First-principles data

compound & symmetry & case & functional & electron work function [eV] \\
\hline
2H-tantalum ditelluride & - & (0001) slab & rev-vdW-DF2 & 5.16 \\
Hf4O & P2/m & (201) surface & r2SCAN+rVV10 & 3.86 \\
Zr6C3O2 & C2/m & (131) surface & r2SCAN meta-GGA & 2.87 \\
Ti3B2 & P4/mbm & (111) surface & r2SCAN meta-GGA & 3.72 \\